Compound; Space group; Case; Theory; Remark; Result
HfO2; -; recoiling Hf atom, monoclinic baddeleyite structure, axes a < b < c, β = 99°, bonded to 7 O, 192-atom cell at 0 K, kicked along [1 0.27 -0.19], 39° from pointing at a bonded neighbour, on a line that passes 0.9 Å from the O atom 4.3 Å ahead, one trajectory after a recoil of 11.9 eV; r2SCAN; not checked against measurements; energy stored in the relaxed damage 2.84 eV
SiGe; F-43m; recoiling Ge atom, bonded to 4 Si, 144-atom cell at 0 K, kicked along [-0.08 -1 -0.75], 33° from pointing at a bonded neighbour, on a line that passes 0.6 Å from the Ge atom 3.9 Å ahead, one trajectory after a recoil of 17.2 eV; PBEsol on r2SCAN geometries; not checked against measurements; energy stored in the relaxed damage 2.54 eV
SiO₂; -; O knock-on, α-quartz phase, one run, 15.7 eV primary knock-on atom with 2 bonds to Si, 180 atoms, T = 0 K, initial velocity along [0.1 0.09 -0.19 1] at 54° to one of its bond vectors, aimed 1.3 Å off the Si atom 1.0 Å ahead; PBEsol on r2SCAN geometries; not checked against measurements; energy stored in the relaxed damage 7.57 eV
Al2O3; -; recoiling Al atom, corundum structure, bonded to 6 O, 190-atom cell at 0 K, kicked about 3° off [10-10], 37° from pointing at a bonded neighbour, on a line that passes 0.6 Å from the Al atom 2.7 Å ahead, one trajectory after a recoil of 88.7 eV; HSE06 on r2SCAN geometries; not checked against measurements; energy stored in the relaxed damage 7.54 eV
GaAs; #216; As knock-on, single 14.3 eV recoil along [1 0.08 0.09] in a 144-atom cell at 0 K, 4-fold Ga coordination, launched 55° from the vector to a bonded neighbour, initial line of flight passing 1.5 Å from the Ga atom 4.5 Å ahead; PBEsol on r2SCAN geometries; not checked against measurements; energy stored in the relaxed damage 6.12 eV
AlN; #186; N knock-on, hexagonal wurtzite lattice, struck atom bound to 4 aluminum atoms, cell of 192 atoms at 0 K, a single 51.4 eV recoil in the [0.11 0.08 -0.19 -1] direction, 10° from heading straight for a bonded atom, initial line of flight missing the aluminum atom 1.9 Å ahead by 0.3 Å; RPBE on r2SCAN geometries; not checked against measurements; energy stored in the relaxed damage 9.12 eV
SiC; #216; C knock-on, single 39.1 eV recoil along [0.32 -0.48 1] in a 184-atom cell at 0 K, 4-fold Si coordination, launched 26° from the vector to a bonded neighbour, initial line of flight passing 0.8 Å from the Si atom 1.7 Å ahead; RPBE on r2SCAN geometries; not checked against measurements; energy stored in the relaxed damage 10.95 eV
Ge; #227; Ge knock-on, T = 0 K, 144 atoms, CN = 4 (Ge), initial velocity along [-1 -0.52 -0.09], 43° off the PKA→bonded neighbor vector, impact parameter b = 1.2 Å to Ge 3.8 Å ahead; r2SCAN molecular dynamics; not checked against measurements; energy stored in the relaxed damage (after a recoil of 17.2 eV) 6.12 eV
Si₃N₄; -; N knock-on, one simulation in a 182-atom β-Si₃N₄ cell at 0 K, 46.9 eV transferred to an atom outside the threefold axes with 3 bonds to Si, driving it towards one partner approx. 3° off their bond line, 3° from the direction of a bonded neighbour, polar angle 90° from c, Si atom at forward distance 1.7 Å and lateral offset 0.1 Å; r2SCAN; not checked against measurements; energy stored in the relaxed damage 10.19 eV
MgO; Fm-3m; recoiling O atom, bonded to 6 Mg, 184-atom cell at 0 K, kicked along [-0.73 -0.14 -1], 37° from pointing at a bonded neighbour, on a line that passes 0.6 Å from the O atom 2.9 Å ahead, one trajectory after a recoil of 27.1 eV; HSE06 on r2SCAN geometries; not checked against measurements; energy stored in the relaxed damage 9.67 eV